Simulation summary

* bare TiN(100), C atom (bonded to 3 H and N; one of 2 alike) of intact adsorbed 1,3-dimethylimidazol-2-ylidene, coverage 0.86 per nm²: r2SCAN on r2SCAN+rVV10 geometries C Bader charge (ground state) 0.37 e
* bare (0001)-oriented ruthenium surface, C atom (in CH3; bonded to 3 H, and to 3 Ru of the surface) of reacted SiMe3(OEt) (split into C4H11OSi (on Ru) and CH3 (on Ru)), coverage 0.99 per nm²: r2SCAN on r2SCAN+rVV10 geometries (remark: other products may be lower) C Bader charge (ground state) -0.42 e, Bader charge of C with the core hole (hole charge included) -1.22 e, adsorbate Bader electron gain in the core-hole state (overstates charge transfer) 0.74
* gaseous 1,3-diisopropyltriazene (Htriaz), C atom (bonded to H, N and 2 C; C-N 1.46 Å, C-C 1.52 to 1.53 Å), isolated molecule: r2SCAN on r2SCAN+rVV10 geometries C Bader charge (ground state) 0.44 e, Bader charge of C with the core hole (hole charge included) -0.73 e
* amorphous SiO2 with 4.1 Si-CH3 per nm², surface C atom (bonded to 3 H, and to F of the adsorbate; 2.0 Å below the adsorbate-free surface's top heavy atom) beside reacted ClF3 (split into ClF (with no bond to the surface), CH3F (with CH3 from the slab, with no bond to the surface) and F (on Si)), coverage 0.69 per nm²: r2SCAN on r2SCAN+rVV10 geometries (remark: one small patch, and a learned potential made the glass; other products may be lower) C Bader charge (ground state) 0.53 e, Bader charge of C with the core hole (hole charge included) -0.47 e
* pristine CoSi2(111) terminated by a complete Si–Co–Si triple layer, C atom (bonded to F and 2 C; one of 2 alike) of intact adsorbed hexafluorobutadiene, coverage 0.91 per nm²: r2SCAN on r2SCAN+rVV10 geometries (remark: at best metastable, as a reacted form is lower) C Bader charge (ground state) 0.59 e, Bader charge of C with the core hole (hole charge included) -0.49 e, adsorbate Bader electron gain in the core-hole state (overstates charge transfer) 0.62
* bare AlN(10-10), C atom (bonded to 2 H and C, and to Al of the surface) of intact adsorbed C2H4, coverage 1.08 per nm²: r2SCAN on r2SCAN+rVV10 geometries C Bader charge (ground state) -0.63 e, Bader charge of C with the core hole (hole charge included) -1.29 e, adsorbate Bader electron gain in the core-hole state (overstates charge transfer) 0.30
* (-111)-oriented monoclinic HfO2 after surface hydroxylation (2.3 × 10¹⁴ terminal and 2.3 × 10¹⁴ bridging OH groups/cm²), C atom (bonded to H, C and N; 1.5 Å above the adsorbate-free surface's top heavy atom) of intact adsorbed imidazole, coverage 0.76 per nm²: r2SCAN on r2SCAN+rVV10 geometries C Bader charge (ground state) 0.52 e, Bader charge of C with the core hole (hole charge included) -0.78 e, adsorbate Bader electron gain in the core-hole state (overstates charge transfer) 0.12
* bare Si(100) in the p(2×2) buckled-dimer reconstruction, C atom (bonded to H and 2 C; one of 2 alike) of intact adsorbed benzotriazole, coverage 0.85 per nm²: r2SCAN on r2SCAN+rVV10 geometries (remark: less sure, as electrons probably drifted into a level that the hole pulls down) Bader charge of C with the core hole (hole charge included) -1.23 e, adsorbate Bader electron gain in the core-hole state (overstates charge transfer) 0.38
* bare (110)-oriented molybdenum surface, C atom (in CO; bonded to O, and to 3 Mo of the surface) of the adsorbed product of the step Mo(CO)6 → Mo(CO)5* + CO*, coverage 0.89 per nm²: r2SCAN on r2SCAN+rVV10 geometries (remark: the product may have lower forms) C Bader charge (ground state) 0.04 e, Bader charge of C with the core hole (hole charge included) -0.54 e, adsorbate Bader electron gain in the core-hole state (overstates charge transfer) 1.11
* bare Ge(100) in the p(2×2) buckled-dimer reconstruction, C atom (bonded to 3 H and C; one of 2 alike) of intact adsorbed iPrOH, coverage 0.78 per nm²: r2SCAN on r2SCAN+rVV10 geometries C Bader charge (ground state) -0.03 e, Bader charge of C with the core hole (hole charge included) -1.13 e, adsorbate Bader electron gain in the core-hole state (overstates charge transfer) 0.15, max–min spread in initial-state C 1s chemical shifts among like atoms 0.25 eV
* 4H-SiC, point defect B_{i}, 4H polytype, charge +1: r²SCAN average Bader charge of 3 C atoms 1.7 Å from the defect center -2.77 e, average Bader charge of 3 Si atoms 2.2 Å from the defect center 2.74 e, average Bader charge of 3 Si atoms 2.3 Å from the defect center 2.73 e, average Bader charge of 3 C atoms 2.8 Å from the defect center -2.74 e, average Bader charge of 3 C atoms 3.5 Å from the defect center -2.74 e, average Bader charge of 2 Si atoms 3.7 Å from the defect center 2.71 e
* bare (110)-oriented tungsten surface, C atom (in C3H9Si; bonded to 3 H and Si) of the adsorbed product of the step SiMe3(NMe2) → SiMe3* + NMe2*, coverage 0.88 per nm²: r2SCAN on r2SCAN+rVV10 geometries (remark: the product may have lower forms) C Bader charge (ground state) -0.72 e, Bader charge of C with the core hole (hole charge included) -1.39 e, adsorbate Bader electron gain in the core-hole state (overstates charge transfer) 0.60
* beta-Si3N4, Al_{Si}-C_{N}, charge 0, on the N site with 3 Si at 1.73 Å, atom: C with 1 N at 1.72 Å, 2 Si at 1.86 Å and 1 Al at 1.98 Å, part of the defect: r²SCAN net Bader charge on C in the ground state -1.80 e
* Si0.5Ge0.5(100)-(2×1), with one H on each dimer atom, C atom (in CH3; bonded to 3 H, and to Si of the surface) of reacted GaMe3 (split into C2H6Ga (on Ge) and CH3 (on Si)), coverage 0.82 per nm²: r2SCAN on r2SCAN+rVV10 geometries (remark: one random arrangement of the alloy; other products may be lower) C Bader charge (ground state) -0.67 e, Bader charge of C with the core hole (hole charge included) -1.39 e, adsorbate Bader electron gain in the core-hole state (overstates charge transfer) 0.30
* bare (111)-oriented iridium surface, C atom (in C4H10NSi; bonded to 2 H, N and C; one of 2 alike) of reacted SiH3(NEt2) (split into C4H10NSi (on Ir) and 3 × H (on Ir)), coverage 0.98 per nm²: r2SCAN on r2SCAN+rVV10 geometries (remark: other products may be lower; the hole is probably overscreened in this small cell; a charge-transfer final state, so the main line may lie higher) Bader charge of C with the core hole (hole charge included) -0.73 e, adsorbate Bader electron gain in the core-hole state (overstates charge transfer) 0.51
* bare (111)-oriented copper surface, C atom (in C3H7Cl2Si; bonded to 2 H, C and Si) of reacted Si(nPr)Cl3 (split into C3H7Cl2Si (on Cu) and Cl (on Cu)), coverage 1.14 per nm²: r2SCAN on r2SCAN+rVV10 geometries (remark: other products may be lower) C Bader charge (ground state) -0.68 e, Bader charge of C with the core hole (hole charge included) -1.37 e, adsorbate Bader electron gain in the core-hole state (overstates charge transfer) 0.62
* bare α-Al2O3(0001), C atom (in C4H12NSi; bonded to 3 H and N; one of 2 alike) of reacted SiMe2(NMe2)2 (split into C4H12NSi (on Al and O) and C2H6N (on Al)), coverage 0.73 per nm²: r2SCAN on r2SCAN+rVV10 geometries (remark: other products may be lower) C Bader charge (ground state) 0.23 e, Bader charge of C with the core hole (hole charge included) -0.80 e, adsorbate Bader electron gain in the core-hole state (overstates charge transfer) 0.10, max–min spread in initial-state C 1s chemical shifts among like atoms 0.13 eV